Simulation summary

## a Σ11(332) grain boundary in Cu, second form, with Si in hole 1 and Si in hole 2 and H in hole 3
r2SCAN (relaxing) results
mean segregation energy ΔE_seg per point defect: 0.000288 eV
grain-boundary energy γGB: 0.87 J m-2
GB expansion eGB: 1.05 angstrom
RA product: 0.4653 fΩ m²